DFT results

Calculations on ordered AlAs0.2P0.4Sb0.4 (P1, No. 1) with MACE-MPA-0 (machine-learned potential) yield an enthalpy of formation of -0.38 eV per atom.
Calculations on Sr4Zr2SnPbO12 (P4/m, No. 83) with GGA-PBEsol (remark: doubtful: it includes the strain energy of another functional's geometry) yield an enthalpy of formation of -2.74 eV per atom.
Calculations on a 2D sheet of W3S4Se2 (Cm, No. 8) (1 monolayer) with r2SCAN+D3(BJ) yield an enthalpy of formation of -0.77 eV per atom.
With GGA-PBEsol, we obtain for ScAuSi (P-62m, No. 189) an enthalpy of formation of -0.84 eV per atom.